DFT results

* CuGa2AsSe2 [Cmc21]: MACE-MPA-0 (machine-learned potential) bulk elastic modulus 51 GPa